Calculated properties

Q: What does r2SCAN give for Hf2Fe3Si [P6_3/mmc]?
A: The maximum atomic magnetic moment μ_max is 2.08 μB, the saturation magnetisation μ_0M_s is 0.61 T, the absolute spin polarisation at the Fermi level is 14 % and the energy gain of the FM state over the most stable alternative spin configuration is 10 meV per magnetic atom.

Q: What does r2SCAN give for TaCrB4 [P6/mmm]?
A: The maximum atomic magnetic moment μ_max is 2.45 μB, the saturation magnetisation μ_0M_s is 0.00 T, the absolute spin polarisation at the Fermi level is 0.00 % and the energy gain of the FM state over the most stable alternative spin configuration is -34 meV per magnetic atom.